First-principles data

r2SCAN on r2SCAN+rVV10 geometries gives a surface Ti atom (bonded to 5 O, and to F of the adsorbate; 0.6 Å below the adsorbate-free surface's top heavy atom) beside reacted ClF3 (split into ClF2 (on O) and F (on Ti)) on bare, unpassivated (101) surface of the anatase polymorph of TiO₂ (coverage 0.86 per nm²) (remark: other products may be lower) a Bader charge of Ti (ground state) of 2.36 e.